## tetragonal ZnTi (P4/mmm, #123), (101) surface plane, film 9.0 angstroms in thickness
DFT-r2SCAN results
average nearest-neighbor distance: 2.727 Å
vertical distance between the film's topmost and bottommost nuclei: 6.787 Å
closest atom–atom distance: 2.723 Å

## rhombohedral B4PAsSb2 (R3m, #160), (11-20) surface plane, film 8.7 angstroms in thickness
DFT-HSE06 results
IP: 5.31 eV